Calculated properties

ordered Rb₁.₅Na₀.₅AgBi (Pm) / optB88-vdW / ΔH_f: -0.38 eV atom⁻¹
CdSb₂O₆ (P-31m) / MACE-MPA-0 (machine-learned potential) / ΔH_f: -1.56 eV atom⁻¹
K₃Ba₆SbP₂O₃ (C2/m) / LAK (remark: doubtful: it includes the strain energy of another functional's geometry) / ΔH_f: -1.59 eV atom⁻¹
Fe₅CoRh₂ (P4₂/mmc) / vdW-DF2 (remark: doubtful: it includes the strain energy of another functional's geometry) / ΔH_f: 0.06 eV atom⁻¹
H₈Ni₃P₂O₁₂ (P2₁/c) / r²SCAN+rVV10 / ΔH_f: -1.55 eV atom⁻¹
Cr₃FeCo₄ (P2/m) / PBEsol / ΔH_f: -0.02 eV atom⁻¹
La₂Cr₃Si (P6₃/mmc) / MS0 (remark: doubtful: it includes the strain energy of another functional's geometry) / ΔH_f: 0.41 eV atom⁻¹
LaFBr₂ (R3m) / RPA@r²SCAN / ΔH_f: -3.03 eV atom⁻¹
Na2InGaSe4 (Amm2) / PBEsol / ΔH_f: -0.74 eV atom⁻¹
NaLuRhSb (P4₂22) / mBEEF (remark: doubtful: it includes the strain energy of another functional's geometry) / ΔH_f: -0.46 eV atom⁻¹
ordered Ca₂IrRhAl₀.₅Ga₀.₅ (C2) / MACE-MPA-0 (machine-learned potential) / ΔH_f: -0.64 eV atom⁻¹
MgCd₅S₅Se (P3m1) / HSE06 (remark: doubtful: it includes the strain energy of another functional's geometry) / ΔH_f: -0.87 eV atom⁻¹
TiAu₃ (Pm-3m) / PBEsol / ΔH_f: -0.13 eV atom⁻¹
Re₃Se₂Te₄ (P-6m2) / rev-vdW-DF2 / ΔH_f: 0.15 eV atom⁻¹
PbHgS₂ (P2₁/m) / r²SCAN+rVV10 / ΔH_f: -0.37 eV atom⁻¹
CaPtPd₂ (P4/mmm) / PET-OMat-S (machine-learned potential) / ΔH_f: -0.53 eV atom⁻¹
Pd₅Cu₃ (C2/m) / HSE06 / ΔH_f: -0.09 eV atom⁻¹
LiZnSeH (R-3m) / r²SCAN+rVV10 (remark: doubtful: it includes the strain energy of another functional's geometry) / ΔH_f: -0.65 eV atom⁻¹
MgGaAlSe₂STe (P1) / r2SCAN / ΔH_f: -0.98 eV atom⁻¹
TiFeGe (P6₃/mmc) / RPA@PBEsol (remark: doubtful: it includes the strain energy of another functional's geometry) / ΔH_f: -0.41 eV atom⁻¹
Rh₂ZnPdBi₈ (I4/mmm) / PET-OMat-S (machine-learned potential) / ΔH_f: -0.11 eV atom⁻¹
In4BiS3 (I4/mmm) / HSE06 (remark: doubtful: it includes the strain energy of another functional's geometry) / ΔH_f: -0.30 eV atom⁻¹
NiPd₃InBi (P3m1) / OFR2 / ΔH_f: -0.18 eV atom⁻¹
CrRuFe₂P₄ (Pm) / PBEsol / ΔH_f: -0.69 eV atom⁻¹
CI₄ (Fdd2) / r²SCAN+D3(BJ) / ΔH_f: 0.25 eV atom⁻¹
Lu₂ScInN (P4/mmm) / PBEsol / ΔH_f: -1.13 eV atom⁻¹
LuSbO₄ (P2₁/c) / MACE-MPA-0 (machine-learned potential) / ΔH_f: -2.61 eV atom⁻¹
Ba₃SnO₅ (P-43m) / MS2 / ΔH_f: -2.33 eV atom⁻¹
PtCoSn (C2/m) / MACE-MPA-0 (machine-learned potential) / ΔH_f: -0.13 eV atom⁻¹
BiInAs₂ (R3m) / RPA@r²SCAN (remark: doubtful: it includes the strain energy of another functional's geometry) / ΔH_f: 0.05 eV atom⁻¹
RbPdAu₃C₆N₆ (P312) / r2SCAN / ΔH_f: 0.26 eV atom⁻¹
CuS (F-43m) / rSCAN (remark: doubtful: it includes the strain energy of another functional's geometry) / ΔH_f: -0.28 eV atom⁻¹; vs lab value: CuS (P63/mmc): formation enthalpy = -53.1 kJ/mol, or -0.275 eV/atom (298 K)